Computed values

1. Al3Ag in P63/mmc, fixed RuAl3 cell: HSE electronic DOS in a window of about ±0.2 eV centered on the Fermi energy 0.366 states/eV per atom